Calculated properties

## low-density a-InGaZnO4 model with ρ = 5.53 g·cm⁻³, O atom (bonded to 3 In and 1 Ga; 3.91 Å from the defect) at interstitial H (charge +1; as a hydroxyl; nearest metals Zn at 2.5 Å, Ga at 2.7 Å, In at 2.8 Å, Zn at 2.9 Å and Zn at 3.0 Å)
r2SCAN meta-GGA results
remark: not checked against measurements; a learned potential made the glass; without the cell's charged background, about 0.2 eV higher per unit of positive charge; with the core hole its sign may differ
initial-state O 1s binding-energy shift (relative to its element's mean in the defect-free film): 0.64 eV
initial-state O 1s binding-energy shift (relative to the same atom without the defect): 0.08 eV

## amorphous indium gallium oxide with an atomic In:Ga ratio of 3:1, O atom (neighbours In at 2.11 Å (which has 6 O), In at 2.17 Å (6 O), In at 2.17 Å (6 O)), defect-free, quenched sample 4
r2SCAN meta-GGA results
remark: not checked against measurements; a learned potential made the glass
initial-state O 1s binding-energy shift (relative to its element's mean in the defect-free film): -0.25 eV

## amorphous In-Zn oxide (In:Zn = 1:2), O atom (bonded to 2 In and 2 Zn; 2.64 Å from the defect) at an O vacancy (charge 0; the missing O was bonded to 2 In and 3 Zn; nearest metals Zn at 2.0 Å, In at 2.0 Å, Zn at 2.1 Å, In at 2.2 Å and Zn at 2.5 Å)
r2SCAN meta-GGA results
remark: not checked against measurements; a learned potential made the glass; it may ionize in a larger cell; with the core hole its sign may differ
initial-state O 1s binding-energy shift (relative to its element's mean in the defect-free film): 0.22 eV
initial-state O 1s binding-energy shift (relative to the same atom without the defect): -0.15 eV

## amorphous InGaZnO_x (In/Ga/Zn molar ratio 2/3/1), O atom (bonded to 1 In, 2 Ga and 1 Zn; 3.96 Å from the defect) at an O vacancy holding two H (charge +2; as one H on metal and a hydroxyl; the missing O was bonded to 2 In, 1 Ga and 1 Zn; nearest metals Ga at 1.8 Å, In at 2.2 Å, Zn at 2.5 Å, In at 2.5 Å and In at 3.6 Å)
r2SCAN meta-GGA results
remark: not checked against measurements; a learned potential made the glass; without the cell's charged background, about 0.2 eV higher per unit of positive charge; with the core hole its sign may differ
initial-state O 1s binding-energy shift (relative to its element's mean in the defect-free film): 0.23 eV
initial-state O 1s binding-energy shift (relative to the same atom without the defect): 0.18 eV

## amorphous InGaZnO_x (In/Ga/Zn molar ratio 2/1/3), O atom (neighbours Zn at 1.90 Å (which has 4 O), Zn at 1.99 Å (5 O), In at 2.18 Å (5 O), Ga at 2.19 Å (5 O)), defect-free, quenched sample 2
r2SCAN meta-GGA results
remark: not checked against measurements; a learned potential made the glass
initial-state O 1s binding-energy shift (relative to its element's mean in the defect-free film): -0.53 eV

## amorphous gallium zinc oxide with an atomic Ga:Zn ratio of 1:5, O atom (neighbours Ga at 1.84 Å (which has 4 O), Zn at 1.87 Å (3 O), Zn at 1.94 Å (4 O); 2.41 Å from the defect) at an O vacancy (charge +2; the missing O was bonded to 1 Ga and 3 Zn; nearest metals Zn at 2.1 Å, Zn at 2.2 Å, Zn at 2.3 Å, Ga at 2.4 Å and Zn at 3.5 Å)
r2SCAN meta-GGA results
remark: not checked against measurements; a learned potential made the glass; includes a lasting rearrangement of the glass; without the cell's charged background, about 0.2 eV higher per unit of positive charge; with the core hole its sign may differ
initial-state O 1s binding-energy shift (relative to its element's mean in the defect-free film): 0.39 eV
initial-state O 1s binding-energy shift (relative to the same atom without the defect): 0.81 eV

## amorphous InGaZnO_x (In/Ga/Zn molar ratio 1/3/2), O atom (neighbours Ga at 1.87 Å (which has 4 O), Zn at 1.95 Å (4 O), In at 2.15 Å (6 O), In at 2.24 Å (6 O)), defect-free, quenched sample 2
r2SCAN meta-GGA results
remark: not checked against measurements; a learned potential made the glass
initial-state O 1s binding-energy shift (relative to its element's mean in the defect-free film): 0.28 eV

## amorphous InGaZnO_x (In/Ga/Zn molar ratio 3/1/2), O atom (bonded to 1 In and 3 Zn; 3.30 Å from the defect) at an O vacancy holding one H (charge -1; as H on metal; the missing O was bonded to 3 In; nearest metals In at 1.5 Å, In at 2.2 Å, Ga at 2.5 Å, In at 2.7 Å and In at 3.5 Å)
r2SCAN meta-GGA results
remark: not checked against measurements; a learned potential made the glass; it may ionize in a larger cell; metals trap two of the electrons, and in HSE06 such forms are almost never as stable as charge +1; includes a lasting rearrangement of the glass; without the cell's charged background, about 0.2 eV higher per unit of positive charge; with the core hole its sign may differ
initial-state O 1s binding-energy shift (relative to its element's mean in the defect-free film): 0.30 eV
initial-state O 1s binding-energy shift (relative to the same atom without the defect): -0.06 eV

## amorphous InGaZnO_x (In/Ga/Zn molar ratio 1/2/1), O atom (bonded to 2 Ga and 1 Zn; 2.61 Å from the defect) at interstitial H (charge +1; as a hydroxyl; nearest metals Zn at 2.4 Å, Zn at 2.5 Å, Zn at 2.7 Å, Ga at 3.1 Å and Ga at 3.1 Å)
r2SCAN meta-GGA results
remark: not checked against measurements; a learned potential made the glass; without the cell's charged background, about 0.2 eV higher per unit of positive charge; with the core hole its sign may differ
initial-state O 1s binding-energy shift (relative to its element's mean in the defect-free film): 0.34 eV
initial-state O 1s binding-energy shift (relative to the same atom without the defect): 0.16 eV

## amorphous InGaZnO_x (In/Ga/Zn molar ratio 5/1/3), O atom (bonded to 2 In and 2 Zn; 3.11 Å from the defect) at an O vacancy holding two H (charge 0; as two H on metals; the missing O was bonded to 3 In and 1 Zn; nearest metals In at 2.0 Å, In at 2.5 Å, Zn at 2.5 Å, In at 2.7 Å and In at 2.8 Å)
r2SCAN meta-GGA results
remark: not checked against measurements; a learned potential made the glass; includes a lasting rearrangement of the glass; with the core hole its sign may differ
initial-state O 1s binding-energy shift (relative to its element's mean in the defect-free film): 0.16 eV
initial-state O 1s binding-energy shift (relative to the same atom without the defect): 0.09 eV

## amorphous InGaZnO_x (In/Ga/Zn molar ratio 2/1/1), O atom (bonded to 1 In, 1 Ga and 1 Zn; 3.93 Å from the defect) at an O vacancy (charge +2; the missing O was bonded to 1 In, 2 Ga and 1 Zn; nearest metals Ga at 2.1 Å, Ga at 2.2 Å, In at 2.7 Å, Ga at 3.0 Å and Zn at 3.1 Å)
r2SCAN meta-GGA results
remark: not checked against measurements; a learned potential made the glass; includes a lasting rearrangement of the glass; without the cell's charged background, about 0.2 eV higher per unit of positive charge; with the core hole its sign may differ
initial-state O 1s binding-energy shift (relative to its element's mean in the defect-free film): -0.19 eV
initial-state O 1s binding-energy shift (relative to the same atom without the defect): 0.34 eV

## amorphous InGaZnO_x (In/Ga/Zn molar ratio 10/1/1), O atom (bonded to 4 In; 3.03 Å from the defect) at an O vacancy holding one H (charge +1; as H on metal; the missing O was bonded to 3 In; nearest metals In at 1.8 Å, In at 2.2 Å, In at 2.3 Å, In at 3.2 Å and In at 3.6 Å)
r2SCAN meta-GGA results
remark: not checked against measurements; a learned potential made the glass; without the cell's charged background, about 0.2 eV higher per unit of positive charge; with the core hole its sign may differ
initial-state O 1s binding-energy shift (relative to its element's mean in the defect-free film): 0.21 eV
initial-state O 1s binding-energy shift (relative to the same atom without the defect): 0.15 eV

## amorphous indium zinc oxide with an atomic In:Zn ratio of 1:3, O atom (bonded to 2 In and 2 Zn; to 2 In and 1 Zn without the defect; 2.94 Å from the defect) at interstitial H (charge +1; as a hydroxyl; nearest metals Zn at 2.5 Å, Zn at 2.5 Å, Zn at 2.6 Å, Zn at 2.6 Å and Zn at 2.6 Å)
r2SCAN meta-GGA results
remark: not checked against measurements; a learned potential made the glass; includes a lasting rearrangement of the glass; without the cell's charged background, about 0.2 eV higher per unit of positive charge; with the core hole its sign may differ
initial-state O 1s binding-energy shift (relative to its element's mean in the defect-free film): -0.20 eV
initial-state O 1s binding-energy shift (relative to the same atom without the defect): 0.04 eV